Simulation summary

GGA-PBEsol gives B diffusion along the Σ11 (332)[1-10] symmetric tilt grain boundary in bcc W (remark: the same calculation in r2SCAN missed its lab check) an energy penalty for substitutional occupancy by B relative to its most stable state there of 1.08 eV and an energy difference between interstitial B and the most stable state of B there of 0.00 eV.